Computed values

MgAl$_{2}$Te$_{2}$S$_{2}$ (R$\bar{3}$m) | r²SCAN+rVV10 | energy of the next band above the CBM at the same k-point, relative to the CBM 0.20 eV | smallest separation ΔE$_{min}$ to the next band for near-edge hole states 0.00 eV | hole effective mass in the lightest direction 0.64 m_e | m$_{h}$* along the heaviest direction 2.89 m_e | absolute VBM offset between spin channels 0.00 eV | VB1–VB2 splitting at the VBM 0.00 eV
Ba(ClO$_{4}$)$_{2}$ (Fddd) | r²SCAN+rVV10 | energy of the next band above the CBM at the same k-point, relative to the CBM 0.20 eV | smallest separation ΔE$_{min}$ to the next band for near-edge hole states 0.00 eV | hole effective mass in the lightest direction 5.08 m_e | absolute VBM offset between spin channels 0.00 eV | VB1–VB2 splitting at the VBM 0.02 eV
HfZrS$_{6}$ (Pm) | r²SCAN+rVV10 | energy of the next band above the CBM at the same k-point, relative to the CBM 0.71 eV | smallest separation ΔE$_{min}$ to the next band for near-edge hole states 0.00 eV | hole effective mass in the lightest direction 0.44 m_e | m$_{h}$* along the heaviest direction 4.63 m_e | absolute VBM offset between spin channels 0.00 eV | VB1–VB2 splitting at the VBM 0.17 eV
Lu$_{2}$O$_{2}$Se (P$\bar{3}$m1) | r²SCAN | energy of the next band above the CBM at the same k-point, relative to the CBM 1.91 eV | smallest separation ΔE$_{min}$ to the next band for near-edge hole states 0.00 eV | hole effective mass in the lightest direction 0.50 m_e | m$_{h}$* along the heaviest direction 5.55 m_e | absolute VBM offset between spin channels 0.00 eV | VB1–VB2 splitting at the VBM 0.00 eV